DFT results

DFT (LDA) predicts that the (100) surface of tetragonal SnSi<sub>2</sub> (tin silicide) in I-4m2, No. 119 (slab thickness 6.2 Å, H-passivated) has an electron affinity of 3.75 eV.

PET-OMat-S (machine-learned potential) predicts that the (100) tetragonal W-Cu compound WCu surface in P4/nmm, No. 129 (6.4 Å thick film) has a surface energy of 2.36 J/m².

PW91 predicts that the neutral H interstitial (H<sub>i</sub>) in hexagonal NbMo<sub>2</sub>TaS<sub>8</sub> (niobium molybdenum tantalum sulfide) in P-6m2, No. 187 (36-atom cell, chemical potentials of the pure elements) (remark: doubtful: it includes the strain energy of another functional's geometry) has a formation energy of -0.37 eV.

DFT-PBE predicts that the (100) gamma-aluminium hydride surface (8.1 Å thick film) has an electron affinity of 2.90 eV.

PBE+D3(BJ) gives a neutral W vacancy (VW) in trigonal WTaS<sub>3</sub>Se in P3m1, No. 156 (24 atoms per supercell) a density of states within about 0.4 eV of the Fermi level of 0.606 states/eV per atom.

Stillinger-Weber (force field) gives rhombohedral Zn<sub>3</sub>Cd<sub>2</sub>S<sub>4</sub>Se in R3m, No. 160 a lowest optical phonon at the zone centre (negative if imaginary) of 50.01 cm⁻¹.

DFT (LDA) gives a sheet of rhombohedral Sb<sub>2</sub>SeTe<sub>2</sub> in R3m, No. 160 (N = 2 layers) (remark: doubtful) an ionization energy of 5.42 eV.

vdW-DF gives tetragonal Rb<sub>2</sub>KCsI<sub>2</sub>Br<sub>2</sub> in I-4m2, No. 119 a calculated band gap of 3.88 eV.